First-principles data

HgMgS₃SeZn₂ in Cm / PBEsol+D3(BJ) (remark: doubtful: it includes the strain energy of another functional's geometry) / enthalpy of mixing ΔH_mix from the Cm end members MgHgZn₂Se₄ and MgHgZn₂S₄: -8.507 meV atom⁻¹